First-principles data

With r²SCAN, we obtain for PtAuTeO6 [C2/c] a slope of Eg versus pressure of 16.9 meV/GPa, a calculated band gap volume deformation potential of -1.75 eV, a calculated derivative of the smallest direct gap with respect to ln V of -1.85 eV, a volume scaling exponent of the magnetic moment of -0.21 and a bulk modulus −V(∂P/∂V) of 104 GPa.
Calculations on antimony-121 Mössbauer spectra of Zr6Bi2Sb [P-62m] with r²SCAN yield an isomer shift (IS) at the Sb site relative to InSb of 2.38 mm/s, a Sb quadrupole interaction eQV_zz of 3.73 mm/s, an electric field gradient (EFG) Vzz at antimony nuclei of -8.51 ×10²¹ V/m² and an EFG asymmetry parameter η at the Sb site of 0.00.
Calculations on CsPaBr4 [C2/m] with r2SCAN+rVV10 yield a first-neighbor distance r(Pa–Br) of 2.98 Å and a first-neighbor distance r(Cs–Br) of 3.57 Å.
With HSE, we obtain for Rb4GeSiSe6 [Cm] a calculated band-gap energy of 2.59 eV.
With r²SCAN, we obtain for Y6Ir5 [Immm] a spectral width of the hyperbolic regime of 0.00 eV and an avg. Im ε_inter for λ from 800 to 2500 nm of 45.
Calculations on ScNbS4 [C2/m] with r2SCAN+rVV10 yield a magnitude of the Nb quadrupole coupling constant of 53.7 MHz and a highest NQR transition frequency for Nb of 8.72 MHz.
Calculations on Sc2MnSi2 [C2/m] with r2SCAN with spin–orbit coupling yield a MAE density of 0.13 MJ/m³ and an E_MAE of 0.070 meV per magnetic atom.
Calculations on Na5I4Cl [I4/mmm] with r2SCAN+rVV10 yield a 5p orbital population per I atom (occupied states) of 5.7, a centroid of the occupied I 5p PDOS (E_VBM = 0) of -0.98 eV, a 3p orbital population per Cl atom (occupied states) of 5.8 and a centroid of the occupied Cl 3p PDOS (E_VBM = 0) of -1.82 eV.
Calculations on CaMg2Cu2Si2 [R-3m] with r²SCAN yield a real part ε1 of the complex permittivity for 633 nm light of 8.9 and an imaginary part of the dielectric function at 633 nm of 13.
With r²SCAN, we obtain for Y3PdAu2In3 [P-62m] a first-neighbor distance r(Pd–In) of 2.77 Å, a first-neighbor distance r(Au–In) of 2.93 Å and a first-neighbor distance r(Y–Au) of 3.05 Å.
Calculations on Mg30ZnCrO32 [P4/mmm] with r2SCAN+U shifted to the HSE06 gap yield a refractive index in the long-wavelength limit of 1.71, a high-frequency relative permittivity of 2.91, a refractive index at 589 nm of 1.73, an optical anisotropy Δn in the long-wavelength limit of 0.015, an optical birefringence at 589 nm of 0.021 and an Abbe's number of 54.
With r2SCAN+U shifted to the HSE06 gap, we obtain for Ca2MnTaO6 [P2_1/m] a principal refractive index at 589 nm (axis inclined 30° to c) of 2.09, a real part of the refractive index at 589 nm with the electric field 35° off the a axis of 2.18 and a refractive index for 589 nm light polarised parallel to the b-axis of 2.30.
Calculations on Rh2O2F3 [C2/c] with r²SCAN yield an elastic stiffness constant C44 of 110 GPa, an elastic stiffness constant C55 of 43.3 GPa, an elastic stiffness constant C66 of 58.7 GPa, an elastic stiffness constant C15 of 22.5 GPa, an elastic stiffness constant C25 of -12.4 GPa and an elastic stiffness constant C35 of -12.0 GPa.
Calculations on Hf3Fe4As4 [Pm] with r²SCAN yield a ΔHf of -0.58 eV atom⁻¹.
Calculations on YbPdIn2 [Cmcm] with r²SCAN yield a reflectance trough wavelength of 580 nm and a R at the reflectance dip of 52 %.
With r²SCAN, we obtain for Ca2CeHfP4 [P2/m] a ΔHf of -1.47 eV atom⁻¹.
Calculations on RaMnBi2 [I4/mmm] with r2SCAN+rVV10 yield a magnitude of the Mn spin magnetic moment with spin-orbit coupling of 4.31 μB.
With r2SCAN+rVV10 shifted to the HSE06 gap, we obtain for C4H4N6O4 [P21/c] a RI (λ = 589 nm, ⊥ ab plane) of 1.51, a refractive index for 589 nm light polarised parallel to the b-axis of 2.27 and a refractive index n along [100] at λ = 589 nm of 2.98.
With r2SCAN shifted to the HSE06 gap, we obtain for Rb2KNpO4 [C2/m] a refractive index in the long-wavelength limit of 1.81, a high-frequency relative permittivity of 3.29, a refractive index at 589 nm of 1.86, an optical anisotropy Δn in the long-wavelength limit of 0.174, an optical birefringence at 589 nm of 0.232 and an Abbe's number of 22.
Calculations on SrCa4InAl5 [P-6m2] with r²SCAN yield a ΔHf of -0.35 eV atom⁻¹.
With r²SCAN, we obtain for SrCo4Al8 [I4/mmm] a reflectance at a wavelength of 450 nm of 52 %, a reflectance at a wavelength of 550 nm of 45 %, a reflectance at a wavelength of 633 nm of 49 % and a reflectance at a wavelength of 650 nm of 50 %.
Calculations on Mg6PdIn2 [P-62m] with r²SCAN yield a real part ε1 of the complex permittivity for 633 nm light of -25 and an imaginary part of the dielectric function at 633 nm of 22.
Calculations on Tm3Ni6Si2 [Im-3m] with r²SCAN yield a modulus of rigidity of 80.2 GPa, an elastic modulus of 201 GPa, a Poisson ratio of 0.26, a density of 9.47 g/cm3, a bulk modulus −V(∂P/∂V) of 137 GPa and an A^U of 0.24.
With r2SCAN shifted to the HSE06 gap, we obtain for RbSb(AsO4)2 [R-3] a RI at 589 nm (polarization ⊥ c) of 1.70 and a refractive index nc at 589 nm of 1.75.
Calculations on aluminum orthotantalate [Cmmm] with r2SCAN shifted to the HSE06 gap yield a direct absorption onset at α = 1 μm⁻¹ of 4.22 eV, a calculated onset–gap separation (E_onset − E_gap) of 0.73 eV, a direct absorption onset at α = 10 μm⁻¹ of 5.72 eV, an optical absorption coefficient for vertical transitions at a wavelength of 589 nm of 0.00 per μm and an ideal solar cell efficiency for a 0.5 μm thick absorber with direct absorption only of 0.1 %.
Calculations on Rb3TlCe2Se6 [C2/m] with r2SCAN+rVV10 yield an electric field gradient (EFG) Vzz at thallium nuclei of 4.89 ×10²¹ V/m² and an EFG asymmetry parameter η at the Tl site of 0.45.
With r²SCAN, we obtain for Ba5Ga6F2 [P-3c1] a 2p orbital population per F atom (occupied states) of 5.6 and a centroid of the occupied F 2p PDOS (E_VBM = 0) of -6.76 eV.
Calculations on NiPt(BO3)2 [R-3] with r2SCAN+U yield an average volume per atom of 9.1 Å^3/atom.
Calculations on Rh3Cu2Sb [P-3m1] with r²SCAN yield a (ρλ)_max (worst transport axis) of 14.5 ×10⁻¹⁶ Ω m².
Calculations on MgPdIn [Pnma] with r²SCAN yield a real part ε1 of the complex permittivity for 633 nm light of -9.1 and an imaginary part of the dielectric function at 633 nm of 14.
Calculations on Ru3IrO8 [Immm] with r²SCAN yield a L* (CIELAB colour) of 61, a redness (a*) of 22, a b* of 16 and a CIELAB chroma C* of 27.
With r²SCAN, we obtain for Ni3Ga2Te2 [R-3m] a centroid of the occupied Te 5s PDOS (EF = 0) of -11.87 eV, a 5p orbital population per Te atom (occupied states) of 4.1 and a centroid of the occupied Te 5p PDOS (EF = 0) of -3.66 eV.